monoclinic HfO2 [P21/c], arsenic-for-oxygen substitution (As_O), threefold-coordinated O site, charge state +1, As relaxed off-site into an interstitial–vacancy-like configuration, free-carrier scattering neglected, defect concentration 1×10²⁰ cm⁻³, directionally averaged | HSE06 (partly with r2SCAN force constants) + T-matrix and Boltzmann transport (remark: the same calculation in r2SCAN missed its lab check on dopants that give free carriers; the defect's scattering is probably a little low; the host's anharmonic force constants fit less well than usual) | phononic thermal conductivity kph at 200 K: 13.0 W/(m·K) | phononic thermal conductivity kph at 400 K: 7.43 W/(m·K) | phononic thermal conductivity kph at 600 K: 5.40 W/(m·K)
InN, tungsten-for-indium substitution (W_In), direction-averaged, q = +3, n_def = 1e20 cm⁻³, carrier-phonon scattering not included | r2SCAN + T-matrix and Boltzmann transport (remark: this method missed its lab check on dopants that give free carriers; the defect's scattering is probably a little low) | phononic thermal conductivity kph at 200 K: 72.2 W/(m·K) | phononic thermal conductivity kph at 400 K: 40.1 W/(m·K) | phononic thermal conductivity kph at 600 K: 28.4 W/(m·K)
GaN, sodium at an interstitial site (Na_i), direction-averaged, q = +1, n_def = 1e20 cm⁻³, carrier-phonon scattering not included | HSE06 (partly with r2SCAN force constants) + T-matrix and Boltzmann transport (remark: the same calculation in r2SCAN missed its lab check on dopants that give free carriers; the defect's scattering is probably a little low) | phononic thermal conductivity kph at 200 K: 239 W/(m·K) | phononic thermal conductivity kph at 400 K: 108 W/(m·K) | phononic thermal conductivity kph at 600 K: 72.0 W/(m·K)
β-Ga2O3, gold-for-gallium substitution (Au_Ga), Ga(oct) site, charge state 0, [defect] = 1 × 10²⁰ cm⁻³, directional average | r2SCAN + T-matrix and Boltzmann transport (remark: this method missed its lab check) | phononic thermal conductivity kph at 200 K: 21.9 W/(m·K) | phononic thermal conductivity kph at 400 K: 11.2 W/(m·K) | phononic thermal conductivity kph at 600 K: 7.62 W/(m·K)